DD-RSH-CAM, with the vacuum from r2SCAN+rVV10 predicts that a (010)-oriented GaOCl surface in Pca2_1 has a DD-RSH-CAM ionization potential of 10.30 eV and an electron affinity (EA) from the DD-RSH-CAM hybrid functional of 3.86 eV.
DFT-r2SCAN predicts that AlTaO4 in I41md has a shear elastic modulus of 129 GPa and a modulus of elasticity of 328 GPa.
DFT-r2SCAN gives LiNbB2O6 in P2_1 a net magnetic moment μ of 0.00 μB/atom.
VASP (PBE, half hole) gives the H2N–Si–O–Si(O)–OH surface dimer under −1% strain a Si 2p binding energy shift of the left atom of 1.42 eV and a right-atom Si 2p BE shift of 2.13 eV.
Quantum ESPRESSO (PBE, equivalent core) predicts that the H2N–Si–S–Si(O)–OCH3 surface dimer under +1% strain has a ΔE_B(O 1s) of 0.33 eV and a Si 2p binding energy shift of the left atom of 1.06 eV.
Our DFT code (r2SCAN) predicts that MoS2, doped with 10^20.5 cm⁻³ Ta, grown at 1100 °C with anion share 1 has a common logarithm of the number of holes per cubic centimeter of 20.50, a log₁₀(solubility/cm⁻³) of 20.65 and a dopant supersaturation of -0.105 eV.
optB86b-vdW gives InSnF3 in P-1 a ρ of 4.86 g cm⁻³ and a formation energy ΔE_cp relative to the most competing phases of 27 meV/atom.
DFT-r2SCAN gives Sc2NF3 in Pn-3m a ρ of 4.00 g cm⁻³, a formation energy ΔE_cp relative to the most competing phases of 350 meV/atom and an energy of cohesion of 5.79 eV per atom.
DFT-HSE06 gives fourfold vacancy beside Zr and Sc in Y2O3 at Δμ(O) = −4 eV a thermal trap depth of the first electron of 2.76 eV, a structural relaxation energy associated with the first electron of 0.994 eV, a U value of the defect of 0.868 eV and an E_B of -0.145 eV.
DFT-r2SCAN gives SmNiBi2 in I4/mmm (remark: 4f moments left out) a net magnetic moment μ of 0.00 μB/atom.
DFT-r2SCAN gives a (101)-oriented BaNiAs surface in Pnma (spin polarization neglected) an E_vac − E_F of 1.78 eV.
DFT-r2SCAN gives interstitial O in SrLa2Cu2O6 in I4/mmm an E_bind (single O interstitial) of 0.90 eV, an excess volume of the cell with one added O atom over the pristine cell of 6.5 Å³, a Δμ_tot of the cell upon incorporation of a single O atom of 0.00 μ_B and an absolute value of the volume change upon addition of a single oxygen atom of 6.5 Å³.